binding of neutral C2H5NO2 to [WO2(OH)2(H2O)2] in water yielding [WO2(C2H4NO2)(OH)(H2O)] and 2 H2O, ligand, in any protonation state: glycinate by PBE0-D3(BJ)/SMD//B3LYP-D4 with no outer waters (remark: not checked against measurements, and ωB97M-V/SMD's mean absolute error on binding constants is 8.1 log units) → base-10 logarithm of the equilibrium constant at 25 °C 4.5